compound & space group & system & method & remark & result \\
\hline
Hf + Re system (two neutral atoms in free space) & - & lowest electronic state found, spin-unrestricted & scalar-relativistic LDA & unlike r2SCAN's & N$_α$ − N$_β$ at R = 0.45 Å 3; N$_α$ − N$_β$ at R = 0.5 Å 3 \\
loss of one H atom from adsorbed AlH(CH$_3$)$_2$F to the surface, forming Al(CH$_3$)$_2$F* and H*, on Al-terminated Al$_3$Ti(110) & - & - & harmonic transition-state theory on optB88-vdW//rev-vdW-DF2 & the same calculation in rev-vdW-DF2 missed its lab check on barriers & log10(k$_f$/s⁻¹) at 200 °C 9.7; log10(k$_f$/s⁻¹) at 300 °C 10.1; log10(k$_f$/s⁻¹) at 400 °C 10.3; common logarithm of the rate constant of the back reaction in s⁻¹ per site, at 300 °C and unit coverages 11.6 \\
cubic tantalum carbide (TaC) & Fm$\bar{3}$m, cubic & Ag diffusion by exchange with a vacancy, on C's site, paired with a vacancy of C & PBEsol on r2SCAN geometries & the same calculation in r2SCAN missed its lab check & E$_a$ for diffusion at constant c$_v$ 3.16 eV \\
a Si dangling bond (backed by three C) near the interface of SiO2 on 4H-SiC(11-20) & - & 0.8 Å into the 4H-SiC from interface 2 & HISS & one site in one model; shallow levels aren't counted & q(E$_F$ = E$_{VBM}$), 4H-SiC 1 e; defect charge state with the Fermi level at the conduction band edge of 4H-SiC -1 e \\
electron-attachment-induced cleavage of vapor-phase ZnCl(OSiH$_3$) into neutral Zn(OSiH$_3$) and the atomic chlorine anion & - & - & ωB97M-V//ωB97X-D3(BJ) & not checked against measurements & thermodynamic threshold (T = 0 K) 0.89 eV \\
GaN (P63mc) with Mg on 1.39% of the Ga sites (6.1×10²⁰ cm⁻³) & - & periodic array of neutral dopants, at the undoped r2SCAN lattice & DFT (r2SCAN) & not checked against measurements & spin-orbit correction to the Fermi level's depth below the valence band maximum of the undoped host with rigid bands at the same hole density 0.002 eV \\
NO-covered Ru(0001) & - & 1.02 nm² cell & RPBE//rev-vdW-DF2 & lies above a mixture of thinner and denser layers in rev-vdW-DF2 & average binding energy per adsorbate at 5.9 per nm², with negative meaning bound -1.98 eV \\
P substituting for Si at the Σ9 (221)[1-10] symmetric tilt grain boundary in fluorite CoSi2 & - & substituting for Si 1.9 Å from the boundary plane, one solute atom per 1.27 nm² & DFT (r2SCAN) & not checked against measurements & segregation energy from substitutional solution in the CoSi$_2$ bulk (negative when the solute is bound) 0.05 eV \\